Simulation summary

Sr2NiRhZn6 [Fm-3m]; DFT-r2SCAN; unscreened plasma frequency 3.71 eV; root mean square (RMS) electron velocity on the Fermi surface 6.13 ×10⁵ m/s; electrical resistivity times electron MFP 24.5 ×10⁻¹⁶ Ω m²
IrNiZr<sub>2</sub> [No. 11]; DFT-r2SCAN; unscreened plasma frequency 3.85 eV; root mean square (RMS) electron velocity on the Fermi surface 3.62 ×10⁵ m/s; electrical resistivity times electron MFP 13.1 ×10⁻¹⁶ Ω m²; smallest principal plasma frequency 3.26 eV; highest plasma frequency ω<sub>p</sub> in any direction 4.21 eV; ρ<sub>0λ</sub> along the best axis 11.5 ×10⁻¹⁶ Ω m²
InPt<sub>4</sub>Ca [No. 216]; DFT-r2SCAN; shear modulus 51.9 GPa; elastic modulus (E) 140 GPa; lateral contraction ratio ν 0.35; D<sub>calc</sub> 14.2 g cm⁻³; bulk modulus (K) 158 GPa; universal anisotropic index 0.31
Tl2TiBr6 [Fm-3m]; r2SCAN+rVV10; electron effective mass m<sub>n</sub>* (density of states) 4.1 m_0; conduction-band effective DOS at 300 K 2.1e+20 cm⁻³; gap to the next-higher conduction band 0.00 eV; effective mass (holes) 1.2 m_0; density of states effective mass of holes 6.6 m_0; VB effective density of states at 300 K 4.2e+20 cm⁻³
GaPSe<sub>4</sub> [No. 15]; r2SCAN+rVV10; ΔE(VB1–VB2) 0.00 eV
perovskite-type CdGeO<sub>3</sub>; DFT-r2SCAN; d<sub>NN</sub>(Ge–O) 1.90 Å; d<sub>NN</sub>(Cd–O) 2.22 Å
alpha-WC; DFT-r2SCAN (remark: metallic, and in good metals electrons carry most of the heat); electronic thermal conductivity from the Wiedemann–Franz law at 300 K 57 W/mK; Pugh's ratio B/G 1.36; longitudinal speed of sound 7.16 km s⁻¹; transverse acoustic velocity 4.36 km s⁻¹; Debye-averaged speed of sound 4.82 km s⁻¹; Debye temperature θ<sub>D</sub> 657 K; κ<sub>min</sub> 1.9 W/mK; vs measured: longitudinal speed of sound 7.04 km/s (ceramic, hot-pressed, 2.8 wt% W2C, about 1% porosity), transverse speed of sound 4.18 km/s (ultrasonic), Debye temperature 621 K (calorimetric, per gram-atom of alloy, low-temperature heat capacity)
C16H17BrN2O4 [P-1]; r2SCAN+rVV10; electric field gradient V<sub>zz</sub> at Br 74.0 ×10²¹ V/m²; quadrupole asymmetry parameter for bromine 0.05; magnitude of e²qQ/h at the Br site 553 MHz; highest Br NQR frequency 276 MHz
CuPdSc [No. 107]; DFT-r2SCAN; ε<sub>2</sub>^inter(0.5 eV) 21; ε<sub>2</sub>^inter(0.75 eV) 41; ε<sub>2</sub>^inter(1 eV) 43; ε<sub>2</sub>^inter(1.25 eV) 16; ε<sub>2</sub>^inter(1.5 eV) 7.2; ε<sub>2</sub>^inter(2 eV) 6.9
ScNiRu2C [P4/mmm]; DFT-r2SCAN; mean Bader charge on scandium atoms 1.60 e; mean Bader charge on nickel atoms 0.04 e; mean Bader charge on ruthenium atoms -0.29 e; mean Bader charge on carbon atoms -1.07 e
Au<sub>2</sub>Pd<sub>3</sub>Ti<sub>2</sub> [No. 12]; DFT-r2SCAN; unscreened plasma frequency 3.27 eV; root mean square (RMS) electron velocity on the Fermi surface 3.20 ×10⁵ m/s; electrical resistivity times electron MFP 16.1 ×10⁻¹⁶ Ω m²; smallest principal plasma frequency 2.88 eV; highest plasma frequency ω<sub>p</sub> in any direction 3.52 eV; ρ<sub>0λ</sub> along the best axis 14.2 ×10⁻¹⁶ Ω m²
RhY<sub>4</sub>S<sub>3</sub> [No. 65]; DFT-r2SCAN; unscreened plasma energy of the conduction electrons 2.99 eV; smallest principal value of unscreened ħω_p 2.50 eV; lowest volume plasmon energy E<sub>p</sub> 12.68 eV; solar absorptance of an opaque sample 55 %; VLT (10 nm film) 44 %; bandwidth of hyperbolic dispersion 0.00 eV
PuNiSr<sub>2</sub>O<sub>6</sub> [No. 14]; r2SCAN+U; electric field gradient V<sub>zz</sub> at Sr -4.03 ×10²¹ V/m²; quadrupole asymmetry parameter for strontium 0.67; magnitude of e²qQ/h at the Sr site 29.7 MHz; highest Sr NQR frequency 4.76 MHz; electric field gradient V<sub>zz</sub> at Ni 0.24 ×10²¹ V/m²; quadrupole asymmetry parameter for nickel 0.37
InPd<sub>3</sub>Ca<sub>2</sub> [No. 166]; DFT-r2SCAN; shear modulus 34.4 GPa; elastic modulus (E) 91.3 GPa; lateral contraction ratio ν 0.33; D<sub>calc</sub> 7.03 g cm⁻³; bulk modulus (K) 87.4 GPa; universal anisotropic index 0.86
Gd5Po2O10Cl3 [C2/m]; DFT-r2SCAN; O 2p orbital occupancy per atom 4.9; band center ε_2p − E<sub>VBM</sub> of occupied O states -1.89 eV; Cl 3p orbital occupancy per atom 5.6; band center ε_3p − E<sub>VBM</sub> of occupied Cl states -1.86 eV
HfAgSi<sub>2</sub>O<sub>7</sub> [No. 5]; DFT-r2SCAN; V/N 12.2 A^3/atom
Mg6Au2Al [Immm]; DFT-r2SCAN; d<sub>NN</sub>(Au–Al) 2.54 Å; d<sub>NN</sub>(Mg–Au) 2.66 Å; d<sub>NN</sub>(Mg–Al) 3.01 Å
Au<sub>9</sub>AgPt<sub>2</sub> [No. 123]; DFT-r2SCAN; shortest Au–Au bond length 2.87 Å; d<sub>NN</sub>(Pt–Au) 2.87 Å; d<sub>NN</sub>(Ag–Au) 2.90 Å
MgCaS<sub>2</sub> [No. 123]; DFT-r2SCAN; m<sub>h</sub> (∥ ab) 0.91 m_0; hole effective mass along c 1.1 m_0
Sn<sub>7</sub>Mg<sub>12</sub>Sr<sub>2</sub> [No. 147]; DFT-r2SCAN; Sr 4d contribution to N(E<sub>F</sub>) in states per eV per Sr atom 0.057; Sn 5s contribution to N(E<sub>F</sub>) in states per eV per Sn atom 0.005; Sn 5p contribution to N(E<sub>F</sub>) in states per eV per Sn atom 0.19
Pd<sub>4</sub>Ca<sub>3</sub>Si<sub>2</sub> [No. 12]; DFT-r2SCAN; bandwidth of hyperbolic dispersion 0.00 eV; average interband dielectric loss factor ε″ over the 800–2500 nm band 28
Ag<sub>4</sub>TeF<sub>10</sub> [No. 87]; DFT-r2SCAN; magnetization M 0.13 μB/atom
La<sub>3</sub>SbN [No. 127]; r2SCAN+rVV10; reflectivity (450 nm) 32 %; reflectivity (550 nm) 16 %; reflectivity (633 nm) 43 %; reflectivity (650 nm) 47 %
V<sub>2</sub>Ti<sub>3</sub>N<sub>4</sub> [No. 12]; DFT-r2SCAN; single-crystal elastic constant C11 448 GPa; single-crystal elastic constant C12 134 GPa; single-crystal elastic constant C13 168 GPa; single-crystal elastic constant C22 517 GPa; single-crystal elastic constant C23 117 GPa; single-crystal elastic constant C33 524 GPa
Al<sub>2</sub>ZnZr<sub>3</sub> [No. 123]; DFT-r2SCAN; unscreened plasma frequency 4.45 eV; root mean square (RMS) electron velocity on the Fermi surface 3.82 ×10⁵ m/s; electrical resistivity times electron MFP 10.6 ×10⁻¹⁶ Ω m²; smallest principal plasma frequency 3.07 eV; highest plasma frequency ω<sub>p</sub> in any direction 4.99 eV; ρ<sub>0λ</sub> along the best axis 8.36 ×10⁻¹⁶ Ω m²
Al<sub>3</sub>Cu<sub>3</sub>Ti<sub>2</sub> [No. 47]; DFT-r2SCAN; magnetization M 0.00 μB/atom
ordered Sr<sub>0.25</sub>Ca<sub>0.75</sub>VO<sub>3</sub> [No. 6]; r2SCAN+U; V 3d orbital occupancy per atom 3.0; band center ε_3d − E<sub>VBM</sub> of occupied V states -3.75 eV; O 2p orbital occupancy per atom 5.1; band center ε_2p − E<sub>VBM</sub> of occupied O states -3.67 eV
Ru<sub>2</sub>Y<sub>3</sub>Ge<sub>4</sub> [No. 12]; DFT-r2SCAN; electric field gradient V<sub>zz</sub> at Ru 4.62 ×10²¹ V/m²; quadrupole asymmetry parameter for ruthenium 0.28; magnitude of e²qQ/h at the Ru site 51.4 MHz; highest Ru NQR frequency 15.2 MHz
Li<sub>2</sub>CN<sub>2</sub> [No. 139]; DFT-r2SCAN; electric field gradient V<sub>zz</sub> at N 1.77 ×10²¹ V/m²; quadrupole asymmetry parameter for nitrogen 0.00; magnitude of e²qQ/h at the N site 0.876 MHz; highest N NQR frequency 0.657 MHz
La<sub>3</sub>N<sub>2</sub>Se [No. 164]; DFT-r2SCAN; La 5d contribution to N(E<sub>F</sub>) in states per eV per La atom 0.37; La 4f contribution to N(E<sub>F</sub>) in states per eV per La atom 0.044; N 2p contribution to N(E<sub>F</sub>) in states per eV per N atom 0.023; Se 4p contribution to N(E<sub>F</sub>) in states per eV per Se atom 0.034
Al<sub>9</sub>Pt<sub>4</sub>Y<sub>11</sub> [No. 65]; DFT-r2SCAN; DOS at E<sub>F</sub> 0.44 per eV per atom
In<sub>2</sub>CdPo<sub>4</sub> [No. 82]; r2SCAN+rVV10; m<sub>h</sub> (∥ ab) 0.36 m_0; hole effective mass along c 0.47 m_0